When P replacing S (site 1 of 5) in Sn3Zr2S5Se5 (space group P1, no. 1) (substituted fraction x = 1/10) is calculated with r2SCAN+D3(BJ), the a is 3.752 Å, the b lattice parameter is 5.938 Å, the c is 16.54 Å, the ⟨d⟩ from the doped site to its 3 NNs is 2.595 Å and the ΔV_atom/V_atom is -1.511 %.

When Cu4La3P4O2 (space group I4/mmm, no. 139) is calculated with r2SCAN, the a is 4.040 Å and the c is 26.93 Å. Measurements on Cu4La3P4O2 (I4/mmm) find a = 4.033, c = 26.765 Å (X-ray diffraction).

We ran PBEsol on a (101) thin film of Cu5Ta (t_film ≈ 10 Å, surface ∥ parent {301}_tet) and found that its a is 2.707 Å, its b lattice parameter is 10.53 Å, its average nearest-neighbor distance is 2.487 Å and its thickness between the outermost atoms is 9.319 Å.

We ran r2SCAN on Co substituting for Cr (next to 1 Cr, 1 Se and 5 Te) in Cr5Te6Se2 (space group C2/m) (1 in 10) and found that its a is 12.27 Å, its b lattice parameter is 7.768 Å, its c is 8.955 Å, its ⟨d⟩ from the doped site to its 7 NNs is 2.669 Å and its ΔV_atom/V_atom is -1.359 %.

We ran r2SCAN on P replacing B in hexagonal TiB2 (substituted fraction x = 1/16) and found that its a is 3.067 Å, its c is 3.254 Å, its ⟨d⟩ from the doped site to its 3 NNs is 1.882 Å and its ΔV_atom/V_atom is 3.486 %.

When MgRh2Al (space group P4/mmm) is calculated with r2SCAN, the a is 3.014 Å and the c is 6.126 Å.

When Cu replacing Zn (site 3 of 6) in Zn6BeS4Te3 (space group Cm, no. 8) (substituted fraction x = 1/12) is calculated with r2SCAN, the a is 28.36 Å, the b lattice parameter is 3.913 Å, the c is 5.671 Å, the ⟨d⟩ from the doped site to its 4 NNs is 2.423 Å and the ΔV_atom/V_atom is -1.187 %.

When B2 PdAl (space group Pm-3m) is calculated with r2SCAN, the a is 3.052 Å. When it is measured, a = 3.053 Å (B2, high-temperature phase, 560-700 C).

We ran r2SCAN+rVV10 on Ge2TeSe6 (space group C2/m) and found that its a is 16.20 Å, its b lattice parameter is 3.705 Å, its c is 7.631 Å, its density ρ is 5.592 g/cm3, its average nearest-neighbor distance is 2.591 Å and its interaxial angle β in the conventional cell is 104.4 °.

We ran r2SCAN on AuPd2Se3 (space group P-3m1, no. 164) and found that its a is 7.400 Å and its c is 5.063 Å.

We ran r2SCAN on Si replacing Ga (site 1 of 2) in Ga2Ir2Fe2TiHf (space group P-4m2, no. 115) (substituted fraction x = 1/8) (remark: doubtful) and found that its a is 4.279 Å, its c is 6.098 Å, its ⟨d⟩ from the doped site to its 8 NNs is 2.610 Å and its ΔV_atom/V_atom is 0.621 %.

When Cd replacing Ag in orthorhombic AlAgO2 (substituted fraction x = 1/8) is calculated with r2SCAN, the a is 5.425 Å, the b lattice parameter is 6.971 Å, the c is 5.419 Å, the ⟨d⟩ from the doped site to its 4 NNs is 2.288 Å and the ΔV_atom/V_atom is 0.622 %.